{"formula": "ferroelectric lithium niobate", "case": "hafnium on the lithium site (HfLi), 1 in 8", "xc": "r²SCAN", "cell parameter a [Å]": 5.195, "c [Å]": 14.00, "avg. dopant–NN distance (6 neighbors) [Å]": 2.094, "relative variation of the volume per atom [%]": 3.081}
{"formula": "Mg₂Cd₄S₅Se", "sg": "Cm, no. 8", "case": "neutral magnesium interstitial (Mgᵢ), 36-atom cell", "xc": "r²SCAN+rVV10", "remark": "doubtful", "total spin moment per cell [μ_B]": 0.209, "maximum spin magnetic moment on a single atom [μ_B]": 0.061}
{"formula": "InGa₃P₂As₂", "sg": "P4̄m2, no. 115", "case": "nitrogen on the phosphorus site (NP), 1 in 8", "xc": "PBEsol", "substitution energy [eV]": 1.17}
{"formula": "Cs₂KRhCl₆(110)", "sg": "Fm3̄m, no. 225", "case": "11.2 Å film", "xc": "HSE06", "ionization potential (IP) [eV]": 6.65}
{"formula": "Hf₄Ru₃Ir", "sg": "I4/mmm, no. 139", "xc": "r²SCAN", "cell parameter a [Å]": 4.590, "c [Å]": 12.88, "mass density [g/cm3]": 14.80, "average nearest-neighbor distance ⟨dNN⟩ [Å]": 2.801, "shortest interatomic distance [Å]": 2.798}
{"formula": "Ti₂NbMo₃", "sg": "Amm2, no. 38", "xc": "PET-OMat-S (machine-learned potential)", "atomic volume [Å³ per atom]": 16.3}
{"formula": "Mg6In2N", "sg": "P4/mmm", "xc": "PBEsol", "DOS near EF (about ±0.4 eV) [states/eV per atom]": 0.336}
{"formula": "hexagonal C40 titanium disilicide", "case": "tantalum on the titanium site (TaTi), 11.1% Ta", "xc": "r²SCAN", "DOS near EF (about ±0.4 eV) [states/eV per atom]": 0.354}
{"formula": "FeCoAl2", "sg": "Pmma", "case": "Ge substituting for Al (next to 2 Co and 6 Fe), 1 in 16", "xc": "PBEsol+DMFT", "remark": "doubtful: the result may owe much to the strain of another method's geometry", "largest long-lived d-shell local moment in the paramagnetic state [μ_B]": 0.816, "max. d-shell μ_inst [μ_B]": 1.806}
{"formula": "RbCrVCl₆(112̄0)", "sg": "P312, no. 149", "case": "6.2 Å film", "xc": "r²SCAN", "surface energy γ [J m⁻²]": 0.29}
{"formula": "Pd₂Zn₃Al₂(100)", "sg": "C2/m, no. 12", "case": "8.7 Å film", "xc": "vdW-DF-cx", "work function Φ [eV]": 4.13}
{"formula": "V4Al5", "sg": "I4/mmm", "xc": "HSE06", "DOS near EF (about ±0.4 eV) [states/eV per atom]": 0.450, "C11 [GPa]": 266.7, "C12 [GPa]": 55.99, "C13 [GPa]": 118.5, "C33 [GPa]": 216.4, "C44 [GPa]": -61.46}
{"formula": "Ga₂Al₄P₃Sb₃", "sg": "P4̄m2, no. 115", "case": "neutral aluminum vacancy (VAl) (site 1 of 2), 24-atom cell", "xc": "HSE06", "remark": "doubtful: the moment doesn't fit the electron count, so bands are partly filled on this k-mesh", "calculated E_LUMO − E_HOMO [eV]": 0.000, "total spin moment per cell [μ_B]": 1.75, "maximum spin magnetic moment on a single atom [μ_B]": 0.217}
{"formula": "BaNbNiAs₂", "sg": "I4̄m2, no. 119", "case": "neutral barium vacancy (VBa), 25-atom cell", "xc": "r²SCAN", "mean outward displacement of first-shell atoms from the defect site [Å]": 0.034, "maximum host-atom displacement Δr_max [Å]": 0.228}
{"formula": "GeSiO4", "sg": "P2221", "case": "neutral O vacancy (next to 1 Ge and 1 Si), 24-atom cell", "xc": "PBEsol", "calculated largest energy gap near the Fermi level [eV]": 4.286, "calculated E_LUMO − E_HOMO [eV]": 4.286}
{"formula": "LaIr₃Ni₂", "sg": "P6/mmm, no. 191", "case": "neutral lanthanum vacancy (VLa), 36-atom cell", "xc": "r²SCAN", "DOS near EF (about ±0.4 eV) [states/eV per atom]": 0.973}